## diamond cubic Si (Fd-3m), As on Si's site next to interstitial Si
r²SCAN results
remark: As_Si–Si_i(0) has rearranged away from the named sites; As_Si–Si_i(-1) has rearranged away from the named sites
ε(1-/0) − E_v: 0.52 eV

## monoclinic lithium metahafnate (C2/c, no. 15), Li_Hf
DD-RSH-CAM results
ε(3-/2-) − E_v: 2.75 eV
E_c − ε(3-/2-): 4.92 eV

## tetragonal ZnBeSe2 (I-42d, no. 122), Li_Zn
HSE06 results
remark: further charges may be stable
ε(1-/0) − E_v: 0.10 eV
E_c − ε(1-/0): 3.51 eV

## KLi2AsSe4 (I-42m), Se vacancy
DD-RSH-CAM results
remark: further charges may be stable
ε(1+/2+) − E_v: 0.37 eV
E_c − ε(1+/2+): 2.14 eV
ε(0/1+) − E_v: 0.88 eV
E_c − ε(0/1+): 1.63 eV

## trigonal Nb3TeI7 (P3m1, no. 156), O_I, crystallographic site 3d, (x, y, z) = (0.83, 0.17, 0.74)
r2SCAN+rVV10 with HSE06 band edges results
ε(0/1+) − E_v: 0.41 eV
E_c − ε(0/1+): 0.76 eV
ε(1-/0) − E_v: 1.00 eV
E_c − ε(1-/0): 0.17 eV

## monoclinic zirconium(IV) oxide, Sc_Zr-Ge_Zr
PBE0 results
ε(1-/0) − E_v: 1.33 eV
ε(3-/1-) − E_v: 4.24 eV

## chalcopyrite copper thiogallate (I-42d, no. 122), S_Ga
HSE06 results
ε(1-/0) − E_v: 0.71 eV
E_c − ε(1-/0): 1.44 eV
ε(2-/1-) − E_v: 1.75 eV
E_c − ε(2-/1-): 0.40 eV
ε(3-/2-) − E_v: 1.92 eV
E_c − ε(3-/2-): 0.22 eV

## tetragonal HgBeTe2 (I-42d, no. 122), Be_i
DD-RSH-CAM results
remark: further charges may be stable
ε(0/2+) − E_v: 0.93 eV
E_c − ε(0/2+): 1.19 eV

## orthorhombic LaYTe3 (Cmcm, no. 63), F_Te, frac. coords [0, 0.35, 0.56], Wyckoff symbol 8f
r2SCAN+rVV10 with HSE06 band edges results
ε(0/1+) − E_v: 0.55 eV
E_c − ε(0/1+): 0.02 eV

## monoclinic zinc oxysulphate (P2_1/m, no. 11), H_i
HSE06 results
ε(1-/1+) − E_v: 3.99 eV
E_c − ε(1-/1+): 1.63 eV

## monoclinic hafnium(IV) oxide (P2_1/c, no. 14), Ti_Hf-In_Hf
HSE06 results
ε(1-/0) − E_v: 0.60 eV
E_c − ε(1-/0): 5.09 eV
ε(2-/1-) − E_v: 4.05 eV
E_c − ε(2-/1-): 1.63 eV
ε(3-/2-) − E_v: 5.49 eV
E_c − ε(3-/2-): 0.20 eV

## rhombohedral Na4CdU3N8 (R-3m, no. 166), Eu_Na, at (0, 0, 0), Wyckoff 3a
DD-RSH-CAM results
remark: further charges may be stable
ε(0/2+) − E_v: 1.94 eV
E_c − ε(0/2+): 0.84 eV